First-principles data

Compound; Space group; Method; Result
tetragonal FeGeMn2N; P4/mmm; r²SCAN; K_0 117 GPa
rhombohedral Au6GeZn8; R-3; r²SCAN; "hyperbolic bandwidth 0.00 eV; average imaginary part of the interband relative permittivity (800–2500 nm) 49"
monoclinic CoNiO12P4; C2/c; r2SCAN+U; "DOS effective mass m_d* of the conduction band 21 mₑ; 300 K effective density of conduction-band states N_C 2.4e+21 cm⁻³; E(next same-spin CB) − E(lowest CB) 0.00 eV; m*_DOS,h 24 mₑ; effective density of states at the valence band edge at room temperature 3e+21 cm⁻³; VB1–VB2 splitting in the spin channel of the VBM 0.00 eV"
monoclinic Cs4Cu3F10; C2; r²SCAN; "effective density of states at the valence band edge at room temperature 4.1e+20 cm⁻³; VB1–VB2 splitting in the spin channel of the VBM 0.37 eV; energy spacing ΔE between the α- and β-spin valence-band tops 0.67 eV"
hexagonal Mg3Sc3Y; P63/m; r²SCAN; "Y 4d PDOS per atom integrated over occupied states 2.7; mean energy of the filled yttrium 4d states measured from the Fermi level -1.16 eV; Sc 3d PDOS per atom integrated over occupied states 1.9; mean energy of the filled scandium 3d states measured from the Fermi level -0.88 eV"
monoclinic CoO6PoZn2; C2/c; r2SCAN+U; "magnitude of m_s(Co) with SOC 2.61 μB; total spin magnetic moment with spin-orbit coupling 3.00 μB per formula unit"
trigonal F6LiTcTl; P-31c; r²SCAN; magnitude of m_s(Tc) with SOC 1.73 μB
tetragonal Ga2Pd4Y; P42/mnm; r²SCAN; "imaginary dielectric function ε_2 (interband only) at 3 eV 11; imaginary dielectric function ε_2 (interband only) at 5 eV 5.5"